cubic Sc2O3 [Ia-3], N on O's site next to a vacancy of Sc, charge +2, on the Sc site with 6 O at 2.08 to 2.16 Å by r2SCAN (remark: such values missed their lab check, which had only other elements) -> initial-state Sc 2p core-level binding energy shift relative to the pristine crystal for an atom 3.0 Å from the defect center 0.20 eV, initial-state Sc 2p core-level binding-energy shift relative to the perfect crystal (single atom 3.1 Å from the defect center, lower value of the 2 inequivalent sites at that distance) 0.35 eV, initial-state Sc 2p core-level shift (CLS, binding-energy scale) from pristine bulk for one atom in the shell 3.1 Å from the defect center, higher in value of the shell's 2 site classes 0.51 eV, initial-state Sc 2p core-level binding energy shift relative to the pristine crystal for an atom 3.5 Å from the defect center 0.58 eV, initial-state Sc 2p core-level binding energy shift relative to the pristine crystal for an atom 3.6 Å from the defect center 0.56 eV, initial-state Sc 2p core-level binding energy shift relative to the pristine crystal for an atom 3.7 Å from the defect center 0.12 eV